Task: estimate the HSE06 (partly with r2SCAN force constants) + T-matrix and Boltzmann transport result for a Co-on-Si substitution in 3C-SiC (1×10²⁰ cm⁻³ of defects in the +1 charge state, neglecting phonon-carrier scattering) (remark: the same calculation in r2SCAN missed its lab check on dopants that give free carriers; the defect's scattering is probably a little low; may not be converged in the phonon mesh; from a small supercell, whose images affect the defect strongly).
Answer: lattice thermal conductivity at 200 K 440 W/(m K), lattice thermal conductivity at 400 K 217 W/(m K) and lattice thermal conductivity at 600 K 150 W/(m K)